DFT results

## monoclinic Al$_{7}$PAs$_{5}$Sb (Cm), on the lattice of Ga7PAs5Sb
DFT-PBEsol results
remark: doubtful: the gap is so narrow that the bands may be inverted
directionally averaged hole effective mass (harmonic mean): 0.285 m_e

## trigonal In$_{4}$GaSc$_{3}$N$_{8}$ (P3m1)
DFT-PBEsol results
directionally averaged hole effective mass (harmonic mean): 0.479 m_e

## LiBiO3 (R-3c)
DFT-r2SCAN results
remark: doubtful: two programs disagree under PBEsol
directionally averaged hole effective mass (harmonic mean): 2.540 m_e

## tetragonal lead titanium oxide, +1.6% uniaxial strain along [110]
DFT-r2SCAN results
directionally averaged hole effective mass (harmonic mean): 0.517 m_e
ΔE vs. the undeformed cell: 1.702 meV per atom
uniaxial tensile stress (negative in compression): 2.195 GPa

## Y2ScAlN4 (Pmm2), on the lattice of Y2GaAlN4
DFT (LDA) results
directionally averaged hole effective mass (harmonic mean): 0.361 m_e

## tetragonal NaSb$_{2}$NbO$_{6}$ (P4mm)
PBE+D3(BJ) results
directionally averaged hole effective mass (harmonic mean): 1.125 m_e

## rhombohedral ordered Ga$_{0.5}$In$_{0.5}$N (R$\bar{3}$m)
DFT-PBE results
remark: doubtful
directionally averaged hole effective mass (harmonic mean): 0.609 m_e

## orthorhombic GeSi$_{2}$O$_{6}$ (C222), -0.5% uniaxial strain along [001]
DFT (LDA) results
remark: doubtful
directionally averaged hole effective mass (harmonic mean): 2.669 m_e

## orthorhombic ZrGeSi$_{2}$O$_{8}$ (Cmm2)
DFT-PBEsol results
directionally averaged hole effective mass (harmonic mean): 1.700 m_e

## trigonal Mg$_{6}$S$_{5}$Se (P3m1)
PBE+rVV10L results
directionally averaged hole effective mass (harmonic mean): 0.720 m_e

## monoclinic SnSi$_{5}$Ge$_{6}$ (C2), +1% uniaxial strain along [010]
DFT-PBEsol results
directionally averaged hole effective mass (harmonic mean): 0.117 m_e
ΔE vs. the undeformed cell: 0.671 meV per atom
uniaxial tensile stress (negative in compression): 0.995 GPa

## In3GaP3Sb (Pmm2)
DFT-r2SCAN results
remark: doubtful: the gap is so narrow that the bands may be inverted
directionally averaged hole effective mass (harmonic mean): 0.344 m_e

## orthorhombic Sr$_{2}$CaF$_{6}$ (Immm), at 5 GPa
DFT-PBEsol results
remark: doubtful
directionally averaged hole effective mass (harmonic mean): 2.150 m_e

## tetragonal Y$_{3}$Si$_{6}$N$_{11}$ (P4bm), at 4.5 GPa
GFN1-xTB (tight binding) results
remark: doubtful
directionally averaged hole effective mass (harmonic mean): 3.450 m_e

## monoclinic Hf$_{3}$PtS$_{8}$ (P2/m)
LDA+U results
directionally averaged hole effective mass (harmonic mean): 0.571 m_e

## orthorhombic bismuth trisulfide (Pnma)
PBE+D3(BJ) results
directionally averaged hole effective mass (harmonic mean): 1.579 m_e

## 4H-carborundum
GFN1-xTB (tight binding) results
directionally averaged hole effective mass (harmonic mean): 1.030 m_e
experiment: hole mass = 1 m_e (4H, density-of-states)

## trigonal CdPbSe$_{2}$ (P3m1)
optB88-vdW results
remark: doubtful
directionally averaged hole effective mass (harmonic mean): 0.612 m_e

## monoclinic ordered Cs$_{0.5}$K$_{1.5}$Se$_{3}$ (Cm)
DFT-PBEsol results
directionally averaged hole effective mass (harmonic mean): 1.373 m_e

## monoclinic Mg$_{3}$Al$_{2}$N$_{4}$ (C2/c), +2.4% uniaxial strain along [100], other dimensions held
DFT-r2SCAN results
remark: doubtful
directionally averaged hole effective mass (harmonic mean): 0.827 m_e

## tetragonal strontium lanthanum gallate (I4mm)
PBE+D3 results
directionally averaged hole effective mass (harmonic mean): 2.374 m_e

## monoclinic ordered Sn$_{0.75}$Ge$_{0.25}$O$_{2}$ (C2/m), -1.6% uniaxial strain along [010]
DFT-PBEsol results
directionally averaged hole effective mass (harmonic mean): 1.435 m_e
ΔE vs. the undeformed cell: 3.113 meV per atom
uniaxial tensile stress (negative in compression): -5.316 GPa

## fluorite thorium oxide
r2SCAN+D3(BJ)-ATM results
directionally averaged hole effective mass (harmonic mean): 1.226 m_e

## double perovskite strontium zinc tungstate (P2$_{1}$/c), +0.75% uniaxial strain along [010]
optB88-vdW results
remark: doubtful
directionally averaged hole effective mass (harmonic mean): 0.909 m_e